Simulation summary

triclinic Y2Ga2AlInN6 [P1, triclinic] by LDA → maximum distance from Y to its first-shell neighbors 2.323 angstrom
monoclinic Y2TaNbO8 [C2, monoclinic], -1.2% equibiaxial strain in (010) by GGA-PBEsol → maximum distance from Y to its first-shell neighbors 2.437 angstrom, (010) out-of-plane strain 0.964 %
monoclinic YLuSi2O7 [C2/m, monoclinic], -1% equibiaxial strain in (100) by r²SCAN → maximum distance from Y to its first-shell neighbors 2.318 angstrom, (100) out-of-plane strain 1.116 %
monoclinic Y2Sc3N5 [C2/m, monoclinic], +1.5% equibiaxial strain in (001) by GGA-PBEsol → maximum distance from Y to its first-shell neighbors 2.413 angstrom, (001) out-of-plane strain -0.722 %
monoclinic Y2GeO5 [C2/c, monoclinic], +2.4% equibiaxial strain in (100) by GGA-PBEsol → maximum distance from Y to its first-shell neighbors 2.845 angstrom, (100) out-of-plane strain -1.597 %
orthorhombic BaY2MnO5 [Immm, orthorhombic], uniaxial [100] strain of -0.8% by GGA-PBEsol → maximum distance from Y to its first-shell neighbors 2.407 angstrom
monoclinic YTaO4 [P2_1, monoclinic], +2.4% equibiaxial strain in (001) by GGA-PBEsol → maximum distance from Y to its first-shell neighbors 2.440 angstrom, (001) out-of-plane strain -2.089 %
YHf2Ta [Pmm2], -0.8% biaxial strain in the (001) plane by GGA-PBE → maximum distance from Y to its first-shell neighbors 3.310 angstrom, (001) out-of-plane strain 0.715 %
monoclinic Y2SiGeO7 [Cm, monoclinic], uniaxial [010] strain of -1% by r²SCAN → maximum distance from Y to its first-shell neighbors 2.335 angstrom, mean strain normal to the load axis 0.315 %
orthorhombic YScAlN3 [Imm2, orthorhombic], uniaxial [001] strain of +3.6% by r²SCAN → maximum distance from Y to its first-shell neighbors 2.436 angstrom, mean strain normal to the load axis -0.743 %
orthorhombic YAl2N3 [Cmc2_1, orthorhombic], uniaxial [010] strain of +2% by GGA-PBEsol → maximum distance from Y to its first-shell neighbors 2.387 angstrom, mean strain normal to the load axis -0.686 %
Y3Sc4N7 [Cm], -2% biaxial strain in the (001) plane by r²SCAN → maximum distance from Y to its first-shell neighbors 2.404 angstrom, (001) out-of-plane strain 0.977 %
triclinic Y6NiI10 [P-1, triclinic], uniaxial [001] strain of -0.75% by GGA-PBEsol → maximum distance from Y to its first-shell neighbors 2.645 angstrom, mean strain normal to the load axis 0.111 %
orthorhombic YInGa2N4 [Pmmm, orthorhombic], at a pressure of 15 GPa by GGA-PBEsol → maximum distance from Y to its first-shell neighbors 2.244 angstrom, relative change in volume ΔV/V0 -6.847 %
monoclinic YScGa4N6 [Cm, monoclinic], -1.2% equibiaxial strain in (001) by GGA-PBE → maximum distance from Y to its first-shell neighbors 2.345 angstrom, (001) out-of-plane strain 1.134 %